First-principles data

In-Mg compound In2Mg [I4/mcm, no. 140] by DFT-PBEsol => bulk modulus 41 GPa
Ti-Pt-Ni compound TiPt2Ni [I-4m2, no. 119] by N12 => volume 13.8 Å³ per atom
Sc3C2 [C2/m] by DFT (r2SCAN) => density of states within about 0.4 eV of the Fermi level 0.346 states/eV per atom, highest zone-centre vibration of the computed cell 635.2 cm⁻¹
ordered Mg0.5Cd0.25Zn0.25O [P-4m2, no. 115], external pressure of 8 GPa by vdW-DF3-opt2 => volume 12.3 Å³ per atom
hafnium zirconium tin sulfide HfZrSnS6 [Cm, no. 8], -1% equibiaxial strain in (001) by r2SCAN+D3(BJ) => lattice constant a 18.92 Å, lattice constant b 3.610 Å, lattice constant c 5.943 Å, density 4.753 g/cm³, mean distance to the nearest neighbour 2.521 Å, shortest distance from Zr to its first shell of neighbours 2.519 Å
AgZn2 [P-3m1] by hybrid DFT (HSE06) => density of states within about 0.2 eV of the Fermi level 0.222 states/eV per atom, mean Fermi velocity 13.29 10⁵ m/s
Li2Ba2ZrSe5 [C2/m] by rSCAN (remark: doubtful: it includes the strain energy of another functional's geometry) => formation energy -1.87 eV per atom
vanadium tungsten cobalt antimonide VWCo2Sb2 [P-4m2, no. 115] by TM => formation energy 0.03 eV per atom